Computed values

Task: estimate the DFT-HSE06 result for a (010)-oriented surface of SnGeSi (Imma) (4.2 Å film, hydrogen-capped).
Answer: calculated bandgap energy 1.2 eV

Task: estimate the DFT-HSE06 result for a (100)-oriented surface of ScCoBN (P4/nmm) (6.6 Å film).
Answer: calculated bandgap energy 0.0 eV

Q: What does DFT-HSE06 give for Ga3Al3Sb2PAs3 (Cm)?
A: The calculated bandgap energy is 1.5 eV.

Q: What does DFT-HSE06 give for Ca₂Pd₃Pt₃Al₄ (Cmmm)?
A: The calculated bandgap energy is 0.0 eV.

Q: What does HSEsol give for a (112̄0)-oriented surface of KCaSbI₆ (P312) (15.7 Å film)?
A: The calculated bandgap energy is 3.0 eV.

Task: estimate the DFT (LDA) result for a (110)-oriented surface of Ti₄IrCu (P4/mmm) (8.5 Å film).
Answer: calculated bandgap energy 0.0 eV

Q: What does DFT (LDA) give for a (100)-oriented surface of InGaSSe (P2/m) (9.4 Å film)?
A: The calculated bandgap energy is 0.0 eV.

Q: What does DFT-r2SCAN give for Ti₅Co₄Al (P4/mmm) (remark: doubtful: it relaxed to a cell whose proportions differ from the given one's by over 8%)?
A: The calculated bandgap energy is 0.0 eV.

In experiments on InSe (layered), the band gap is 1.29 eV (indirect).
Task: estimate the rSCAN result for rock-salt indium(II) selenide (Fm3̄m).
Answer: calculated bandgap energy 0.0 eV

Task: estimate the DFT-HSE06 result for a (100)-oriented surface of RhCo₂Pt (I4̄m2) (3.7 Å film).
Answer: calculated bandgap energy 0.0 eV

Task: estimate the DFT-PBEsol result for a (100)-oriented slab of Pt₂Al (about 11 Å thick).
Answer: calculated bandgap energy 0.0 eV

Q: What does DFT-HSE06 give for the (110) surface of Mg5AgSn4 (P4/mmm) (7.0 Å film)?
A: The calculated bandgap energy is 0.0 eV.

Task: estimate the GAM result for the (010) surface of Mg2Zn3SSe4 (Imm2) (8.1 Å film).
Answer: calculated bandgap energy 2.3 eV

Q: What does DFT-HSE06 give for a (010)-oriented surface of CaPtAl (Pbcm) (15.1 Å film)?
A: The calculated bandgap energy is 0.0 eV.

Q: What does DFT-HSE06 give for Sr₂CuGa (R3m)?
A: The calculated bandgap energy is 0.0 eV.

Q: What does HISS give for a (001)-oriented surface of CoNiSi (Pnma) (3.5 Å film)?
A: The calculated bandgap energy is 0.0 eV.

Task: estimate the DFT-HSE06 result for a (100)-oriented surface of ScRuCoP₂ (I4̄m2) (3.8 Å film).
Answer: calculated bandgap energy 0.0 eV

Task: estimate the DFT (LDA) result for Ag₃Al (C2/c).
Answer: calculated bandgap energy 0.0 eV

Q: What does DFT-HSE06 give for PtPd3Cu3 (R-3)?
A: The calculated bandgap energy is 0.0 eV.

Q: What does DFT-PBEsol give for the (11-20) surface of BaNi3 (P63/mmc) (10.2 Å film)?
A: The calculated bandgap energy is 0.0 eV.

Task: estimate the HSEsol result for CuSn₄ (P4/nbm).
Answer: calculated bandgap energy 0.0 eV

Task: estimate the DFT-HSE06 result for a (001)-oriented surface of TlZnCl₃ (C2/m) (4.9 Å film).
Answer: calculated bandgap energy 5.4 eV

Q: What does DFT-HSE06 give for Fe4As4Sb3P (Cm) (remark: doubtful)?
A: The calculated bandgap energy is 0.7 eV.

Task: estimate the HSEsol result for a (110)-oriented surface of V₅Cr₄ (I4/mmm) (6.1 Å film).
Answer: calculated bandgap energy 0.0 eV